DFT results

Within r²SCAN-D4/SMD//B3LYP-D4, the aqueous cleavage of the Hf-O bond of Hf(OH)3-OHf(OH)3 (a cluster model of HfO2) by oxalic acid (3 further explicit waters, etchant at 1 mol/L, a path on which the metal first binds the new group) (remark: this method missed its lab check; includes the metal's uptake of water; the metal may hold too few waters; forms with a further bridge, which can be much lower, were left out) is found to have a Gibbs energy change at 25 °C from the separated reactants to the first intermediate (bond uncleaved, metal bearing a new group other than water) of -145.5 kJ/mol, a Gibbs free energy of TS2 (Hf–O bond formation) relative to the separated reactants at 25 °C of -116.4 kJ/mol, a G(INT2) − G(separated reactants) at 25 °C (bond intact, new non-aqua ligand on the metal) of -171.3 kJ/mol, a ΔG‡ for Hf-O bond cleavage via TS3 measured from the separated reactants at 25 °C of -123.1 kJ/mol and a G_rel of the product complex (25 °C, reference: infinitely separated reactants) of -155.8 kJ/mol.
Within ωB97X-D3(BJ), the reactant complex of the gas-phase ligand exchange Ti(N(CH3)2)3Cp + AlCl3 → Ti(N(CH3)2)2CpCl + Al(N(CH3)2)Cl2 (multiplicity = 1) is found to have a r_Ti–N (bond cleaved in the reaction) of 2.15 angstrom, a Ti-N MBO (bond broken on reaction) of 0.54, a r_Al–Cl (bond cleaved in the reaction) of 2.13 angstrom, an Al-Cl MBO (bond broken on reaction) of 1.04, a Ti–Cl distance (bond formed in the reaction) of 3.94 angstrom and a Ti-Cl Mayer bond order (bond formed by the reaction) of 0.06.
Within r²SCAN+rVV10//rev-vdW-DF2, CoCl2* → CoCl* + Cl* on H-precovered Al/Co-terminated CoAl(110) (6.6 H/nm²) (in-plane cell area 0.91 nm²) (remark: this method puts whole depositions too far uphill; the energy of spin polarization is rev-vdW-DF2's; the slab's lower magnetic state isn't used; may be off by tenths of an eV, from the treatment of spin) is found to have a Δ_rE for separately adsorbed species of -0.62 eV.
Si/Ti-terminated Ti5Si3(0001) with adsorbed Ti(N(CH3)2)4 was studied in detailed balance with unit sticking on rev-vdW-DF2 (remark: this method missed its lab check on binding energies), where its log10(k_d/s⁻¹) for desorption at 200 °C equals -10.6, its log10(k_d/s⁻¹) for desorption at 300 °C equals -4.8 and its log10(k_d/s⁻¹) for desorption at 400 °C equals -0.7.
Within RPBE ΔSCF on r²SCAN+rVV10 geometries, a surface W atom (bonded to 10 W, and to Si of the adsorbate; level with the adsorbate-free surface's top heavy atom; one of 2 alike) beside the adsorbed product of the step SiH2* → SiH* + H* (earlier: SiH4 dissociates at its bond to H, then the fragment gives H to the face) on bare (110)-oriented tungsten surface (surface coverage 0.88 nm⁻²) (remark: its lab check passed, but had no case like this; the product may have lower forms) is found to have a W 4f7/2 binding energy (referenced to the Fermi level, calibrated to one measured line) of 31.04 eV and a binding energy offset of the tungsten 4f7/2 photoemission peak from the substrate's own peak of -0.35 eV.
adsorbed Ru(CO)5 on Ru(0001) with preadsorbed H at 7.5 atoms/nm² (in-plane cell area 1.59 nm²) was studied in r²SCAN+rVV10//rev-vdW-DF2 (remark: the same calculation in rev-vdW-DF2 missed its lab check on clean surfaces; a ligand is bound by another atom than usual; it may split as it lands), where its energy of adsorption (negative = exothermic) equals -5.09 eV.
Within harmonic transition-state theory on r²SCAN+rVV10//rev-vdW-DF2, the reaction Si3H8* → SiH3SiH2* + SiH3* on Ni-terminated δ-Ni2Si(100) (axes b < a < c) precovered with 13.4 Si per nm² (in-plane cell area 1.05 nm²) (remark: the same calculation in rev-vdW-DF2 missed its lab check on clean surfaces' barriers; the surface itself rearranges) is found to have a decadic logarithm of the forward rate coefficient in s⁻¹ at 200 °C of 6.8, a decadic logarithm of the forward rate coefficient in s⁻¹ at 300 °C of 7.6, a decadic logarithm of the forward rate coefficient in s⁻¹ at 400 °C of 8.3, a log10 k_b (s⁻¹ per site, unit coverages) at 300 °C of -9.7 and a base-10 logarithm of the reactive sticking coefficient at 300 °C of -4.0.
Within HSE06, La-site Bi in A-lanthana (μ_tot(q = +2) = 0 μB, μ_tot(q = +1) = 1 μB) (remark: one charge is never the lowest (negative U); such energies were too low in their lab check) is found to have a vertical emission energy for radiative capture of an electron by the defect in charge state +2 of 1.82 eV.
Within r²SCAN+rVV10 on rescaled rev-vdW-DF2 geometries, Nb_Rh in the outermost atomic layer of Rh(100) (remark: the same calculation in rev-vdW-DF2 missed its lab check on pure metals) is found to have a substitution energy of Nb for Rh relative to bulk Nb and bulk Rh of -1.53 eV and a segregation energy ΔE_seg referenced to a like site 3.7 Å beneath the surface (negative values favour this site) of 0.22 eV.
Within rev-vdW-DF2, the step SiH3Cl* → SiH2Cl* + H* on EtCp-precovered NiSi(111) (Ni/Si termination, 1.9 EtCp nm⁻²) (in-plane cell area 1.54 nm²) (remark: not checked against measurements; an adsorbed state may be short-lived) is found to have a Δ_rE for separately adsorbed species of -1.08 eV.
An O atom (bonded to 2 Ga and 1 Zn; 2.81 Å from the defect) at interstitial H (charge +1; as a hydroxyl; nearest metals Ga at 2.4 Å, Zn at 2.4 Å, Zn at 2.5 Å, Zn at 2.9 Å and Zn at 3.0 Å) in amorphous Ga-Zn oxide (Ga:Zn = 1:2) was studied in LAK on r²SCAN geometries (remark: such values missed their lab check; a learned potential made the glass; includes a lasting rearrangement of the glass), where its ¹⁷O quadrupolar coupling constant C_Q equals 3.58 MHz.
Within r²SCAN-D4//ωB97X-D3(BJ), the gas-phase dissociative ionization e⁻ + Y(iPr)Cl2 → YCl2⁺ + iPr + 2 e⁻ (remark: not checked against measurements) is found to have an E_th (thermochemical, 0 K) of 8.96 eV.